Simulation summary

With optB86b-vdW, we obtain for substitutional Ga on the Au site (Ga(Au)) in Ni₃AuC (Pm3̄m, cubic) (site fraction 1/8) an electronic DOS in a window of about ±0.4 eV centered on the Fermi energy of 0.806 states/eV per atom and a max. atomic spin moment ms of 0.000 μ_B. Calculations on Co₈Ga (I4/mmm, tetragonal) with PET-OMat-S (machine-learned potential) yield a formation enthalpy of -0.04 eV/atom. Calculations on a (112̄0)-oriented surface of LiAgC₂ (P6̄m2, hexagonal) (9.4-Å-thick slab) with PET-OMAD-S (machine-learned potential) yield a γ_surf of 0.24 J/m^2. With PBEsol, we obtain for a (101̄0)-oriented surface of Sr₂MgNiIn₆ (P3̄m1, trigonal) (6.0-Å-thick slab) a γ_surf of 0.71 J/m^2. Calculations on FeCo11Ni3Cu3 (Cm) (close pair) with HSE06 (remark: doubtful: the run may have ended in a false, metastable or unconverged electronic or spin state) yield an electronic DOS in a window of about ±0.4 eV centered on the Fermi energy of 0.309 states/eV per atom, a DOS spin polarization near EF of -31.49 %, a total spin moment ms of the cell of 52.74 μ_B and a max. atomic spin moment ms of 3.272 μ_B. With LDA, we obtain for a (001)-oriented surface of BaAgSi (P2₁3, cubic) (13.6-Å-thick slab) an E_vac − EF of 3.50 eV. Calculations on substitutional Ba on the Sr site (Ba(Sr)) in Sr₂IrPt₃Ge₄ (C222, orthorhombic) (site fraction 1/6) with rMS-RPBEl yield an electronic DOS in a window of about ±0.4 eV centered on the Fermi energy of 0.467 states/eV per atom. With r2SCAN, we obtain for ScBiGa₄Al₂N₈ (Pm, monoclinic) a mean atomic volume of 12.5 Å3/atom.